{"formula": "Co(0001) with a terrace F coverage of 10.7 nm⁻²", "case": "etch step *CoF + *F → CoF2(g) (the Co is an adatom, and takes F from the terrace), 0.84 nm² cell", "xc": "r²SCAN+rVV10", "remark": "not checked against measurements", "energy of reaction to the adsorbed products, desorption energy not included [eV]": -0.39, "ΔEr to the lowest-energy adsorbed product found [eV]": -0.51}
{"formula": "Si vacancy near the interface of HfO2/SiO2 on Si (110)", "case": "4.4 Å into the Si from interface 4, the lower (110) face of Si against SiO2, at a site bonded to 4 Si", "xc": "TASK", "remark": "one site in one model; the same calculation in HSE06 missed its lab check", "ε(-1/-2) − E_VBM, Si [eV]": 0.85}
{"formula": "AlN(0001) fully capped at the top Al atoms by NH2 (three in four) and NH3 (one in four)", "case": "recoil ejection of NH3 from the surface, kick along the outward normal to the group NH3 as a whole, which has 1 N-Al bond to the surface and whose N lies 0.61 Å below the highest atom, 1.00 nm² cell at 0 K, one trajectory after a recoil of 2.618 eV", "xc": "r²SCAN molecular dynamics", "remark": "may be off, as the trajectory didn't conserve energy well", "perpendicular kinetic energy E⊥ of NH3 at 10.3 fs [eV]": 1.82, "perpendicular kinetic energy E⊥ of NH3 at 23.8 fs [eV]": 0.93, "perpendicular kinetic energy E⊥ of NH3 at 40.3 fs [eV]": 0.52, "perpendicular kinetic energy E⊥ of NH3 at 64.3 fs [eV]": 0.37, "perpendicular kinetic energy E⊥ of NH3 at 89.8 fs [eV]": 0.28, "perpendicular kinetic energy E⊥ of NH3 at 119.8 fs [eV]": 0.21}
{"formula": "amorphous InGaZnO_x (In/Ga/Zn molar ratio 3/2/1)", "case": "O atom (bonded to 2 In and 2 Ga; 2.69 Å from the defect) at an O vacancy (charge 0; the missing O was bonded to 2 In and 2 Ga; nearest metals Ga at 1.7 Å, Ga at 1.8 Å, In at 2.0 Å, In at 2.4 Å and In at 3.5 Å)", "xc": "LAK on r²SCAN geometries", "remark": "such values missed their lab check; a learned potential made the glass; includes a lasting rearrangement of the glass", "¹⁷O quadrupole coupling constant (C_Q) [MHz]": -3.27}
{"formula": "low-density amorphous InGaZnO4 (5.24 g/cm³)", "case": "O atom (of a hydroxyl; neighbours In at 2.20 Å (which has 6 O), In at 2.22 Å (6 O), In at 2.22 Å (6 O); H at 0.982 Å; 0.98 Å from the defect) at interstitial H (charge +1; as a hydroxyl; nearest metals Zn at 2.4 Å, Zn at 2.4 Å, In at 2.7 Å, In at 2.7 Å and In at 2.7 Å), 1 eV broadening, energy scale calibrated to ZnO's measured peak", "xc": "LAK with a full core hole on r²SCAN geometries", "remark": "such values missed their lab check; a learned potential made the glass", "O K-edge onset energy (σ = 0.25 Mb) [eV]": 533.49, "center of mass of the O K-edge XAS spectrum between 528 and 548 eV [eV]": 539.54, "O K-edge XANES peak energy (peak 1 of 2) [eV]": 535.6, "photon energy of O K-edge absorption peak 2 of 2 [eV]": 539.1}
{"formula": "monoclinic HfO2", "case": "Mg incorporated on the Hf sublattice neighboring an interstitial Li atom, in its lowest form at each charge", "xc": "DD-r²SCAN", "remark": "not checked against measurements", "minimum principal component of the elastic dipole tensor, charge state -1, Fermi level at the valence band maximum (positive for expansion) [eV]": -3.7, "intermediate principal value of the elastic dipole tensor (positive = expansive) for charge state -1, Fermi level at the VBM [eV]": 0.9, "maximum principal elastic dipole, charge -1, EF − E_VBM = 0 (positive for expansion) [eV]": 7.5}
{"formula": "Si0.5Ge0.5(100)-(2×1):H, one H per dimer atom, with an added O areal density of 6.5 nm⁻²", "case": "recoil ejection of O from the surface, kick along the outward normal to the O atom, which has 1 O-Ge and 1 O-Si bonds to the surface and lies 1.23 Å below the highest atom, 1.22 nm² cell at 0 K, one trajectory after a recoil of 11.4 eV", "xc": "r²SCAN molecular dynamics", "normal kinetic energy of the O atom at 66.72 fs [eV]": 0.25, "normal kinetic energy of the O atom at 98.32 fs [eV]": 0.17}
{"formula": "gaseous CaCl", "case": "name: calcium monochloride", "xc": "binary-encounter-Bethe (BEB) theory on G0W0 levels//ωB97X-D3(BJ)", "remark": "not checked against measurements", "Maxwellian electron-impact ionization rate coefficient at Te = 2 eV [m³/s]": 2.1e-15, "Maxwellian electron-impact ionization rate coefficient at Te = 3 eV [m³/s]": 8.5e-15, "Maxwellian electron-impact ionization rate coefficient at Te = 5 eV [m³/s]": 3.1e-14, "Maxwellian electron-impact ionization rate coefficient at Te = 10 eV [m³/s]": 9.9e-14}
{"formula": "B2 Zr1", "sg": "P6/mmm", "case": "vacancy-mediated La diffusion, on Zr's site, paired with a vacancy of Zr, rich limits set by the pure elements or spontaneous vacancies, ignoring other compounds", "xc": "r2SCAN", "remark": "this method missed its lab check; may not be converged with the cell's size; diffusion in real samples may be far faster", "Ea for diffusion, equilibrium cv, Zr-rich [eV]": 11.00, "Ea for diffusion, equilibrium cv, B-rich [eV]": 7.80}
{"formula": "zircon-type ZrSiO4", "case": "O monovacancy neighboring an interstitial H atom, charge -2, spin 1/2, about C1 symmetry, nucleus: O with 1 Si at 1.72 Å and 2 Zr at 2.11 to 2.23 Å, 3.81 Å from the atom with the most spin", "xc": "PBEsol on HSE06 geometries", "¹⁷O hyperfine coupling (Axx + Ayy + Azz)/3 [MHz]": -18.8, "anisotropic ¹⁷O hyperfine coupling constant b (A∥ = a + 2b) [MHz]": -1.81, "local spin population from Voronoi analysis [electrons]": 0.015}
{"formula": "N-substituted BaZrO3 perovskite (2 N replacing O, 1 O vacancy, 8-f.u. cell)", "case": "lowest arrangement found, stress-free, space group P1, pseudocubic axes a ≤ b ≤ c, single domain at 0 K and fixed strain", "xc": "LDA", "remark": "the same calculation in r2SCAN+rVV10 missed its lab check; functionals disagree on whether it's polar; the cell is polar, so this may be a frozen ferroelectric's response", "lowest principal static dielectric constant": 40.7, "second-largest principal static dielectric constant": 41.4, "max. principal static k-value": 43.4}
{"formula": "baddeleyite (ZrO2)", "case": "N incorporated on the O sublattice neighboring Y incorporated on the Zr sublattice, charge +1, spin 1/2, on the O site with 3 Zr at a mean 2.09 Å, about C1 symmetry, nucleus: Zr with 7 O at 2.04 to 2.30 Å, 3.14 Å from the atom with the most spin", "xc": "PBEsol on HSE06 geometries", "e²qQ/h (⁹¹Zr) [MHz]": -35.6, "local spin population from Voronoi analysis [electrons]": 0.014}
{"formula": "interstitial O2 molecule in amorphous In-Ga-Zn oxide (In:Ga:Zn = 2:1:3)", "case": "at a site beside a void where it rests at charge 0 as a triplet O2 molecule, with O bonded to Zn at 2.36 Å, Zn at 2.43 Å, and O bonded to Zn at 2.20 Å, Fermi level at the conduction band minimum, against O2 gas", "xc": "HISS", "remark": "a learned potential made the glass; not checked against measurements, and a related check on crystals missed; without dispersion; one site in one model; includes a lasting rearrangement of the glass", "energy required to form the defect in charge state -2 [eV]": -0.68}
{"formula": "α-AlF3(11-20) slab", "case": "ligand transfer F* + SiCl4 → Cl* + SiFCl3, which hands Cl to a top Al atom (originally bonded to 5 F), 1.39 nm² cell", "xc": "transition-state theory on HSE06-D3(BJ)//r²SCAN+rVV10", "remark": "r2SCAN+rVV10 missed its lab check on barriers; the products lie above the transition state", "log10 of the rate per vacant site in s⁻¹ for barrier crossing from the gas phase, 1 Torr and 150 °C": 3.1, "log10 of the rate per vacant site in s⁻¹ for barrier crossing from the gas phase, 1 Torr and 250 °C": 2.5, "log10 of the rate per vacant site in s⁻¹ for barrier crossing from the gas phase, 1 Torr and 350 °C": 2.1, "log10 k (k in s⁻¹) at 150 °C, starting from the adsorbed state": 7.7, "log10 k (k in s⁻¹) at 250 °C, starting from the adsorbed state": 8.5, "log10 k (k in s⁻¹) at 350 °C, starting from the adsorbed state": 9.1}
{"formula": "Zn atom dissolved interstitially in amorphous Ru50Ti50", "case": "relaxed from the largest voids, mean over sites", "xc": "RPBE on r²SCAN geometries", "remark": "the same calculation in r2SCAN missed its lab check; a learned potential made the glass; some hops don't start from their lowest state; single hops understate the barrier to diffusion", "lowest barrier for a single hop [eV]": 0.93}
{"formula": "Hf1 O4 Si1", "sg": "I41/amd", "case": "Si-on-Hf antisite defect neighboring a Hf monovacancy, in its lowest form at each charge", "xc": "DD-r²SCAN", "remark": "the supercell may bias an open shell's anisotropy; not checked against measurements", "slope of defect formation energy vs. (001) biaxial tensile strain, charge state -1, Fermi level at VBM [meV/%]": 30, "minimum ∂E_form/∂ε over orientations, uniaxial tension along [100] with lateral relaxation, charge state -1, Fermi level at Ev [meV/%]": -33, "maximum strain derivative of the defect formation energy over orientations, uniaxial tension along [100], charge state -1, Fermi level at the VBM [meV/%]": 61}
{"formula": "one F atom interacting with a free-standing 1H-MoS2 monolayer containing one V_S on its top face", "case": "where it lands from below", "xc": "r²SCAN+rVV10", "calculated band gap at Γ for a periodic sheet of 80 atoms [eV]": 0.53}
{"formula": "ZrO2 (polar orthorhombic Pca2₁) doped with Nd on 6.25% of the cation sublattice and charge-balanced by vacancies on 1.56% of O sites", "case": "(001) film at -2% biaxial strain, one quasi-random Zr30Nd2O63 cell, single domain, axis 1 the long one and 3 along the polarization as counted from fluorite", "xc": "PBEsol", "remark": "not checked against measurements", "elastic stiffness constant C44 [GPa]": 78, "elastic stiffness constant C55 [GPa]": 80, "elastic stiffness constant C66 [GPa]": 118}
{"formula": "amorphous InGaZnO_x (In/Ga/Zn molar ratio 2/3/1)", "case": "random O atom, defect-free", "xc": "LAK with a full core hole on r²SCAN geometries", "remark": "such values missed their lab check; a learned potential made the glass", "O K-edge XAS centroid (528–548 eV, 1 eV broadening, calibrated to the measured ZnO peak), averaged over the 3 sites bonded to 2 Ga and 2 Zn [eV]": 538.84, "O K-edge NEXAFS centroid position (528 to 548 eV, broadened by 1 eV, energy axis calibrated on the experimental ZnO peak, mean of the 4 absorbing sites with a first coordination shell of 3 Ga) [eV]": 538.79, "O K-edge XAS centroid (528–548 eV, 1 eV broadening, calibrated to the measured ZnO peak), averaged over the 9 sites bonded to 2 In and 1 Ga [eV]": 538.48, "O K-edge XAS centroid (528–548 eV, 1 eV broadening, calibrated to the measured ZnO peak), averaged over the 3 sites bonded to 2 In and 2 Ga [eV]": 538.61, "mean O K-edge centroid energy for O bonded to 2 In, 1 Ga and 1 Zn (6 sites, 528–548 eV window, 1 eV broadening, calibrated against the experimental ZnO peak) [eV]": 538.41, "O K-edge XAS centroid (528–548 eV, 1 eV broadening, calibrated to the measured ZnO peak), averaged over the 13 sites bonded to 1 In and 2 Ga [eV]": 538.57}
{"formula": "dissociation of adsorbed Ir(EtCp)(cyclo[CCH2CH2CHCHCH2CH2CH]) into adsorbed Ir(EtCp) and adsorbed cyclo[CCH2CH2CHCHCH2CH2CH] on iridium(211)", "xc": "r²SCAN+rVV10//rev-vdW-DF2", "remark": "the same calculation in rev-vdW-DF2 missed its lab check; an adsorbate's ring lies on the surface, and has nearly left its metal; the saddle has no imaginary mode on a rigid slab", "reaction barrier measured from the adsorbed reactant [eV]": 0.18}
{"formula": "single adatom of Hf on a one-layer-thick MoS2 sheet", "xc": "transition-state theory on PBEsol", "remark": "the same calculation in r2SCAN+rVV10 missed its lab check on barriers; the adatom is metastable, as it's lower once it enters or rearranges the surface; assumes that the spin changes freely along the path; the prefactor is assumed, and may be tenfold off", "surface-diffusion hop rate per path, second-lowest-barrier direction, 25 °C [s⁻¹]": 320, "surface-diffusion hop rate per path, second-lowest-barrier direction, 100 °C [s⁻¹]": 46000, "surface-diffusion hop rate per path, second-lowest-barrier direction, 250 °C [s⁻¹]": 1.5e+07, "surface-diffusion hop rate per path, second-lowest-barrier direction, 400 °C [s⁻¹]": 3.9e+08}
{"formula": "the reaction CoCp(CO)2* → CoCp(CO)* + CO* on Si-terminated CoSi2(111) precovered with 2.0 (Cp) per nm²", "case": "1.49 nm² cell", "xc": "r²SCAN+rVV10//rev-vdW-DF2", "remark": "the same calculation in rev-vdW-DF2 missed its lab check on clean surfaces' barriers; the layer rearranges into a higher form than its reference, and a lower one may exist; the search may have missed a lower arrangement of the layer", "reaction barrier measured from the adsorbed reactant [eV]": 0.77, "transition-state energy relative to the gas-phase reactant [eV]": -0.56, "coverage-induced shift of the transition-state energy from its clean-surface value, both relative to the gas phase [eV]": 0.11}
{"formula": "single indium adatom at an A-type step, with its square microfacet, on Pd(111)", "xc": "transition-state theory on RPBE with PBEsol's prefactor", "remark": "the same calculation in r2SCAN+rVV10 missed its lab check on barriers; the slab's magnetism may be an artefact; the prefactor is assumed, and may be tenfold off", "interlayer mass-transport rate per path, exchange mechanism, downward, at 25 °C [s⁻¹]": 64000, "interlayer mass-transport rate per path, exchange mechanism, downward, at 100 °C [s⁻¹]": 1.9e+06, "interlayer mass-transport rate per path, exchange mechanism, downward, at 250 °C [s⁻¹]": 9.4e+07, "interlayer mass-transport rate per path, exchange mechanism, downward, at 400 °C [s⁻¹]": 8e+08}
{"formula": "individual Co atom on an uncovered GaAs(110) substrate", "xc": "r²SCAN+rVV10", "remark": "the adatom is metastable, as it's lower once it enters or rearranges the surface; it lies within the top layers, so is no ordinary adatom", "adsorption height at the most stable site, measured from the clean surface's topmost atom [angstrom]": -0.57, "magnitude of the Hirshfeld atomic spin population N↑ − N↓ of the adatom at the minimum-energy site [Bohr magnetons]": 1.53}